Simulation summary

V6MoRu5 (Cmmm)
functional: r2SCAN
vanadium 3d occupation number per atom: 3.8
centre of gravity of the occupied V 3d states with respect to the Fermi energy: -2.65 eV
molybdenum 4d occupation number per atom: 5.4
centre of gravity of the occupied Mo 4d states with respect to the Fermi energy: -2.82 eV
ruthenium 4d occupation number per atom: 7.3
centre of gravity of the occupied Ru 4d states with respect to the Fermi energy: -3.52 eV

Cr4GaGeN2 (P-6m2)
functional: r2SCAN
average volume per atom: 11.7 Å^3/atom